Task: estimate the r²SCAN+rVV10 result for the 237Np Mössbauer spectrum of Ac2NpS6Tl2 in #12.
Answer: Np isomer shift relative to NpAl2 -3 mm/s

Q: What does r²SCAN+rVV10 give for the 237Np Mössbauer spectrum of C16H16Np in #14?
A: The Np isomer shift relative to NpAl2 is 20 mm/s.

Task: estimate the DFT-r2SCAN result for the 237Np Mössbauer spectrum of La2N4Np in #55.
Answer: Np isomer shift relative to NpAl2 -46 mm/s

Task: estimate the r²SCAN+rVV10 result for the 237Np Mössbauer spectrum of K4Ac3NpTe8 in R-3m.
Answer: Np isomer shift relative to NpAl2 27 mm/s

Q: What does DFT-r2SCAN give for the 237Np Mössbauer spectrum of Cs4Np3O12Pb in #229?
A: The Np isomer shift relative to NpAl2 is -55 mm/s.

Task: estimate the DFT-r2SCAN result for the 237Np Mössbauer spectrum of Na3Np3PuS8 in #166.
Answer: Np isomer shift relative to NpAl2 16 mm/s

Q: What does DFT-r2SCAN give for the 237Np Mössbauer spectrum of Sr2InNpO6 in P21/c?
A: The Np isomer shift relative to NpAl2 is -39 mm/s.

Task: estimate the DFT-r2SCAN result for the 237Np Mössbauer spectrum of Mn2NpSi2 in #139.
Answer: Np isomer shift relative to NpAl2 10 mm/s

Task: estimate the DFT-r2SCAN result for the 237Np Mössbauer spectrum of K2NpHfO6 in Fm-3m.
Answer: Np isomer shift relative to NpAl2 -63 mm/s and nuclear quadrupole coupling constant of neptunium 0.00 mm/s

Q: What does DFT-r2SCAN give for the 237Np Mössbauer spectrum of NpO4Tl in #15?
A: The Np isomer shift relative to NpAl2 is -76 mm/s, the nuclear quadrupole coupling constant of neptunium is 144.09 mm/s, the Vzz at the Np nucleus is 73.6 ×10²¹ V/m² and the (Vxx − Vyy)/Vzz at the Np site is 0.47.

Task: estimate the DFT-r2SCAN result for the 237Np Mössbauer spectrum of AgBr6LiNp in #163.
Answer: Np isomer shift relative to NpAl2 -1 mm/s

Task: estimate the r²SCAN+rVV10 result for the 237Np Mössbauer spectrum of BrH2Np in #166.
Answer: Np isomer shift relative to NpAl2 22 mm/s

Q: What does DFT-r2SCAN give for the 237Np Mössbauer spectrum of Rb2LiNp3O12 in R-3m?
A: The Np isomer shift relative to NpAl2 is -80 mm/s, the nuclear quadrupole coupling constant of neptunium is 230.81 mm/s, the Vzz at the Np nucleus is 118 ×10²¹ V/m² and the (Vxx − Vyy)/Vzz at the Np site is 0.19.

Q: What does r²SCAN+rVV10 give for the 237Np Mössbauer spectrum of Br2NpO2 in #139?
A: The Np isomer shift relative to NpAl2 is -52 mm/s.

Q: What does DFT-r2SCAN give for the 237Np Mössbauer spectrum of Fe2Li2NpO6 in #12?
A: The Np isomer shift relative to NpAl2 is -54 mm/s.

Task: estimate the r²SCAN+rVV10 result for the 237Np Mössbauer spectrum of CeNpP4Sr2 in #10.
Answer: Np isomer shift relative to NpAl2 -2 mm/s

Q: What does DFT-r2SCAN give for the 237Np Mössbauer spectrum of KLiNp2Br8 in P-1?
A: The Np isomer shift relative to NpAl2 is 30 mm/s.

Q: What does DFT-r2SCAN give for the 237Np Mössbauer spectrum of BaNpO6Ti in #163?
A: The Np isomer shift relative to NpAl2 is -60 mm/s.

Q: What does DFT-r2SCAN give for the 237Np Mössbauer spectrum of BiNa2NpO6 in #14?
A: The Np isomer shift relative to NpAl2 is -80 mm/s.

Task: estimate the r²SCAN+rVV10 result for the 237Np Mössbauer spectrum of AcNpRb2Te4 in #10.
Answer: Np isomer shift relative to NpAl2 26 mm/s

Task: estimate the DFT-r2SCAN result for the 237Np Mössbauer spectrum of HgI6In2Np in #146.
Answer: Np isomer shift relative to NpAl2 4 mm/s

Task: estimate the DFT-r2SCAN result for the 237Np Mössbauer spectrum of NiNpMoO6 in P-31c.
Answer: Np isomer shift relative to NpAl2 -52 mm/s

Q: What does r²SCAN+rVV10 give for the 237Np Mössbauer spectrum of Tl2CeNp2Se6 in C2/m?
A: The Np isomer shift relative to NpAl2 is 15 mm/s.

Task: estimate the DFT-r2SCAN result for the 237Np Mössbauer spectrum of F8In2NpSr in #47.
Answer: Np isomer shift relative to NpAl2 -4 mm/s